DFT results

| compound | symmetry | case | functional | result |
|---|---|---|---|---|
| NiAl | - | thin (110)-oriented layer, ca. 14 Å thick, outermost aluminum exchanged for iron | DFT (LDA) | N(E) within ~0.2 eV of EF 0.706 states/eV per atom; spin polarisation near the Fermi level -39.50 %; maximum atom-resolved spin moment 2.857 μB |
| stage-1 LiC6 | - | - | DFT (LDA) | N(E) within ~0.2 eV of EF 0.159 states/eV per atom |
| monoclinic BaNi2As2 | C2/m | (010) facet, thickness t = 8.4 Å | DFT-PBEsol | N(E) within ~0.2 eV of EF 0.720 states/eV per atom |
| hexagonal LiZn3 | P63/mmc | (0001) facet, thickness t = 8.7 Å | DFT-PBEsol | N(E) within ~0.2 eV of EF 0.317 states/eV per atom |
| HfZrMo2C4 | C2/m | (010) surface, 6.3 Å film | DFT-PBEsol | N(E) within ~0.2 eV of EF 0.530 states/eV per atom |
| HfIrSi2 | Pmn21 | (100) surface, 8.1 Å film | DFT-PBEsol | N(E) within ~0.2 eV of EF 0.445 states/eV per atom |
| tetragonal TiV4Si3 | I4/mcm | (101) facet, thickness t = 4.2 Å | DFT-PBE | N(E) within ~0.2 eV of EF 0.962 states/eV per atom |
| Zr2Si | I4/mcm | (101) surface, 8.2 Å film | vdW-DF-cx | N(E) within ~0.2 eV of EF 0.860 states/eV per atom |